Computed values

formula	symmetry	case	theory	remark	result
alpha-quartz silica	P3221, No. 154	O-site vacancy neighboring an As-for-Si substitution (V(O)–As(Si)), total magnetization (μB): 1 for q = +2, 0 for q = +1, metastable minimum for q = +2	DD-r2SCAN	such values missed their lab check	emission width at 0 K (electron capture at charge +2) 0.71 eV
aqueous-phase [La(HO2)3(H2O)3]	-	roughly tricapped trigonal prismatic, singlet, ligand bound by 3 O and 3 OH, protonated at coordinated O ×3; ligand, in any protonation state: peroxide	B3LYP-D4/C-PCM with no outer waters	-	bond length from La to the ligand's O 2.452 Å; shortest bond length from La to the ligand's OH 2.655 Å; longest bond length from La to the ligand's OH 2.662 Å; shortest bond length from La to water 2.702 Å; longest bond length from La to water 2.708 Å
low-density a-InGaZnO4 model with ρ = 5.53 g·cm⁻³	-	In atom (bonded to 6 O; to 5 O without the defect; 2.56 Å from the defect) at interstitial H (charge -1; as a hydroxyl; nearest metals Ga at 2.4 Å, In at 2.6 Å, In at 2.7 Å, Ga at 2.7 Å and Ga at 2.9 Å)	LAK on r2SCAN geometries	such values missed their lab check, which had only other elements; a learned potential made the glass; metals trap two of the electrons, and in HSE06 such forms are almost never as stable as charge +1	quadrupole coupling C_Q of ¹¹⁵In 170 MHz
monoclinic zirconia	-	O-site vacancy neighboring a Cl-for-O substitution (V(O)–Cl(O)), charge -2, spin 1/2, on the O site with 4 Zr at a mean 2.21 Å and the O site with 3 Zr at a mean 2.09 Å, about C1 symmetry, nucleus: Zr with 7 O at 2.06 to 2.25 Å, 3.44 Å from the atom with the most spin	PBEsol on HSE06 geometries	-	net spin on the atom (in its Voronoi cell) 0.016 electrons
4H-silicon carbide	-	Cu-for-C substitution (Cu(C)), 4H, C k site, +3 charge state, off-center Cu	DFT-HSE06	from a small supercell, whose images affect the defect strongly	on-site force constant of Cu (softest direction) 5.5 eV/Å²; on-site force constant of Cu (intermediate direction) 5.5 eV/Å²; on-site force constant of Cu (stiffest direction) 11.4 eV/Å²
gaseous B(CF3)Cl2	-	name: dichloro(trifluoromethyl)borane	binary-encounter-Bethe (BEB) theory on Hartree-Fock orbitals with an ωB97M-V threshold	not checked against measurements	total electron-impact ionization cross section at 15 eV 0.470 Å²; total electron-impact ionization cross section at 20 eV 2.20 Å²; total electron-impact ionization cross section at 30 eV 5.72 Å²; total electron-impact ionization cross section at 50 eV 9.35 Å²; total electron-impact ionization cross section at 70 eV 10.6 Å²; total electron-impact ionization cross section at 100 eV 10.9 Å²
gas-phase reaction Al(CH3CH(CH2)CH3)2(N(CH3)2) → Al(CH3CH(CH2)CH3)(N(CH3)2)(CH3) + CH3CHCH2	-	-	transition-state theory on r2SCAN-D4//PBE0-D3(BJ) with Lindemann falloff	the same calculation in ωB97M-V missed its lab check on main-group rates	log10 of the rate constant in s⁻¹ (300 °C, in 100 Pa of N2) -1.3
gaseous PtCl2(CO)2	-	name: dicarbonyldichloroplatinum	binary-encounter-Bethe (BEB) theory on Hartree-Fock orbitals with an ωB97M-V threshold	not checked against measurements; Hartree-Fock's electronic state may differ from DFT's	electron-impact ionization rate coefficient (Maxwellian electrons, kT = 2 eV) 2.8e-16 m³/s; electron-impact ionization rate coefficient (Maxwellian electrons, kT = 3 eV) 2.6e-15 m³/s; electron-impact ionization rate coefficient (Maxwellian electrons, kT = 5 eV) 1.8e-14 m³/s; electron-impact ionization rate coefficient (Maxwellian electrons, kT = 10 eV) 1e-13 m³/s
CH3CH2CH_ads on ruthenium (10-11)	-	-	r2SCAN+rVV10//rev-vdW-DF2	the same calculation in rev-vdW-DF2 missed its lab check; some starts fell apart, so it may be short-lived	formation energy (against CH4(g) and H2(g)) 1.31 eV
one Ni atom on free-standing monolayer 1H-MoS2 with a 21.8° tilt boundary of pentagons and heptagons, with S-S bonds	-	-	HSE06+rVV10 on r2SCAN+rVV10 geometries	not checked against measurements; a trap on the path costs more to leave; leaving the opening costs more	barrier to pass through the sheet from where it lands 0.36 eV
cubic ruthenium aluminide (RuAl)	Pm-3m, No. 221	unsupported 1.05-nm-thick nanosheet with (110) faces, made, slab of 5 atomic layers, ordered F adlayer (7.9 atoms/nm²) on the top surface, 300 K, transport along [001]	DFT-r2SCAN	not checked against measurements; magnetic here, unlike the bulk, perhaps spuriously; functionals differ widely on its moments	ballistic conductance per width (Fermi level shifted by -0.2 eV) 16.6 G₀/nm; ballistic conductance per width (Fermi level shifted by -0.1 eV) 15.1 G₀/nm; ballistic conductance per width (Fermi level shifted by +0.1 eV) 13.2 G₀/nm; ballistic conductance per width (Fermi level shifted by +0.2 eV) 11.7 G₀/nm
amorphous 1:1:4 indium-gallium-zinc oxide	-	Ga atom (bonded to 4 O at 1.81 to 1.96 Å), pristine, quenched model 4	r2SCAN with semicore states	such values missed their lab check; a learned potential made the glass	quadrupole coupling C_Q of ⁷¹Ga -26.5 MHz
polar orthorhombic (Pca21) HfO2	-	(101) film at +1% biaxial strain, single domain, axis 1 the long one and 3 along the polarization as counted from fluorite	DFT-PBEsol	not checked against measurements	piezoelectric constant e33 -1.30 C/m²; piezoelectric constant e31 -1.75 C/m²; piezoelectric constant e32 -1.36 C/m²; piezoelectric constant e15 -0.26 C/m²; piezoelectric constant e24 0.70 C/m²
MoOF3* dissociation to MoOF2* + F* on O/Mo(110) with 10.7 O atoms/nm²	-	cell cross-section 1.12 nm^2	optB88-vdW//rev-vdW-DF2	the same calculation in rev-vdW-DF2 missed its lab check on clean surfaces' barriers; the layer rearranges into a higher form than its reference, and a lower one may exist; an adsorbed state may be short-lived; the layer has a lower arrangement that the search missed	reverse activation barrier from the separately adsorbed products 0.88 eV
BaMg4Ge3	P4/mmm	r2SCAN structure	DFT-r2SCAN	its Fermi surface is small, so slight doping could change this greatly	ballistic conductance per area (across the (001) plane) 0.0385 ×10¹⁵ S/m²; ballistic conductance per area (across the (100) plane) 0.0410 ×10¹⁵ S/m²; ballistic conductance per area (across the (110) plane) 0.0458 ×10¹⁵ S/m²; ballistic conductance per area (across the (101) plane) 0.0428 ×10¹⁵ S/m²; ballistic conductance per area (across the (111) plane) 0.0454 ×10¹⁵ S/m²
Al-substituted TiSi(210) (one Si replaced in the terminating Si/Ti plane)	-	axes b < c < a	RPBE on rescaled rev-vdW-DF2 geometries	the same calculation in rev-vdW-DF2 missed its lab check on pure metals	substitution energy (Al taken from solid Al, Si returned to solid Si) 1.06 eV; segregation energy (from the like site 5.0 Å deep, negative if this site is favored) 0.17 eV